1. orthorhombic Sb2Se3 in Pnma: PBE (remark: the highest of several in any direction) LO phonon at Γ 221 cm⁻¹
2. α-copper(I) gallium oxide: r²SCANh (remark: the highest of several in any direction) LO phonon at Γ 772 cm⁻¹